Computed values

r²SCAN+U+rVV10 predicts that monoclinic Ni3Se4O15 (space group C2/c, no. 15) has a theoretical direct band gap of 3.22 eV and a theoretical band gap including spin-orbit coupling of 2.97 eV.